Computed values

Compound & System & Theory & Remark & Activation energy E$_{a}$ referenced to the adsorbed state [eV] & Transition-state energy relative to the separated reactants [eV] \\
\hline
amorphous SiO2 with 4.1 OH per nm² & reaction BuNH2 → C4H10N* + H* (by N-H scission, opening one of the surface's Si-O bonds; BuNH2 = butylamine), 1.45 nm² cell & ωB97M-V//r2SCAN+rVV10 & r2SCAN+rVV10 missed its lab check on barriers; one patch of a glass that a learned potential made; the slab has a lower form & 1.54 & 0.31 \\